Simulation summary

We ran LDA on the $\mathrm{V_{Hg}}^{0}$ defect (site 2 of 3) in ordered Hg$_{0.6}$Zn$_{0.4}$Se [Cm, #8] (30-atom simulation cell) and found that its calculated gap between filled and empty levels is 0.000 eV.